Computed values

When a substitutional silicon impurity at the oxygen site in corundum (aluminum(III) oxide) is calculated with DD-RSH-CAM, the distance from the Si atom to its nearest neighbour, Al (charge -1) is 2.13 Å, the displacement of the Si atom from the lattice site (charge -1) is 0.20 Å, the distance from the Si atom to its nearest neighbour, Al (charge -2) is 2.11 Å and the displacement of the Si atom from the lattice site (charge -2) is 0.18 Å.
We ran DD-RSH-CAM on Si on F's site in alpha-AlF3 (space group R-3c) and found that its distance from the Si atom to its nearest neighbour, Al (charge -3) is 2.26 Å and its displacement of the Si atom from the lattice site (charge -3) is 1.14 Å.